We ran r2SCAN on HSE06 geometries on the iron–hydrogen complex (Fe<sub>i</sub>–H<sub>i</sub>) in Si (charge +1, spin 1, about Cs symmetry, nucleus: Si with 4 Si at 2.34 to 2.36 Å and 1 H at 2.41 Å, 4.63 Å from the atom with the most spin) and found that its net spin on the atom (in its Voronoi cell) is -0.010 electrons. When silicon-site manganese (MnSi) in 4H-SiC (space group P6<sub>3</sub>mc, no. 186) (4H polytype, charge 0, spin 3/2, on the hexagonal site of Si, about C3v symmetry, nucleus: Si with 4 C at 1.85 to 1.89 Å, 3.09 Å from the atom with the most spin, mean of 3 alike) is calculated with r2SCAN on HSE06 geometries (remark: may be spin-contaminated), the net spin on the atom (in its Voronoi cell) is 0.014 electrons. We ran r2SCAN on HSE06 geometries on hafnium-site chromium (CrHf) in monoclinic HfO<sub>2</sub> (space group P2<sub>1</sub>/c, no. 14) (charge 0, spin 1, about C1 symmetry, nucleus: Hf with 7 O at 2.03 to 2.24 Å, 3.09 Å from the atom with the most spin) and found that its net spin on the atom (in its Voronoi cell) is 0.005 electrons. We ran HSE06 on the carbon–carbon complex (CN–CN) in beta-Si<sub>3</sub>N<sub>4</sub> (space group P6<sub>3</sub>/m, no. 176) (charge -1, spin 1/2, on the N site with 3 Si at a mean 1.73 Å and the N site with 3 Si at a mean 1.73 Å, about C3h symmetry, nucleus: Si with 4 N at 1.70 to 1.74 Å, 4.3 Å from the atom with the most spin, mean of 3 alike) (remark: this charge is never the stable one) and found that its net spin on the atom (in its Voronoi cell) is -0.001 electrons.